Calculated properties

crystal & symmetry & functional & result \\
\hline
Y$_{4}$BTe$_{3}$ & Cmmm, No. 65 & r²SCAN+rVV10 & states at the Fermi level per eV per atom of its element (Y 4d) 0.47; states at the Fermi level per eV per atom of its element (B 2p) 0.15; states at the Fermi level per eV per atom of its element (Te 5s) 0.002; states at the Fermi level per eV per atom of its element (Te 5p) 0.060 \\
KLiPdF$_{5}$ & C2/c, No. 15 & HSE06 & sizes of the largest moments within atomic spheres (Pd) 0.56 μB \\
Sr$_{2}$Ag$_{3}$ZnSn$_{4}$ & P$\bar{4}$m2, No. 115 & r2SCAN & nearest neighbours (Ag–Sn) 2.71 Å; nearest neighbours (Zn–Sn) 2.77 Å; nearest neighbours (Sr–Sn) 3.51 Å \\
MnSb$_{2}$H$_{4}$F$_{16}$ & P$\bar{1}$, No. 2 & r²SCAN+U+rVV10 & quadrupole coupling size (Sb) 131 MHz; highest NQR line (Sb) 36.8 MHz \\
CoIrZnGa & F$\bar{4}$3m, No. 216 & r2SCAN & net moment 0.00 μB per atom \\
HfAu$_{6}$Al & C2/m, No. 12 & r2SCAN & mean Bader basin volume (Hf) 12.7 Å³; mean Bader basin volume (Au) 19.7 Å³; mean Bader basin volume (Al) 8.3 Å³ \\
BaSrPdIn & R3m & r²SCAN+rVV10 & colour CIELAB (L*) 80; colour CIELAB (a*) -6; colour CIELAB (b*) 17; colour CIELAB (C*) 19 \\
Sr3Ca4Mg & P4/mmm & r2SCAN & unscreened plasma energy of free electrons 3.35 eV; least unscreened plasma energy over polarisations 3.08 eV; lowest plasmon 4.17 eV; width of clear window above plasmon 0.00 eV; plasmonic quality −ε1/ε2 at 633 nm 2.0; sunlight absorbed by an opaque piece 27 % \\
Sc2Mg3Zr & P4/mmm & r2SCAN & shear modulus 33.4 GPa; Young's modulus 84.2 GPa; Poisson ratio 0.26; density 3.09 g/cm³; hydrostatic bulk modulus 58.5 GPa; universal anisotropy index 4.7 \\
Ca$_{9}$As$_{3}$N$_{2}$ & P$\bar{3}$m1, No. 164 & r2SCAN & nearest neighbours (Ca–N) 2.31 Å; nearest neighbours (Ca–As) 3.36 Å \\
Y$_{4}$Mo$_{4}$O$_{11}$ & Pbam, No. 55 & r²SCAN+U & mean Bader basin volume (Y) 12.7 Å³; mean Bader basin volume (Mo) 12.7 Å³; mean Bader basin volume (O) 13.5 Å³ \\
Ba$_{8}$P$_{5}$ & C2/m, No. 12 & r²SCAN+rVV10 & nearest neighbours (Ba–P) 3.06 Å \\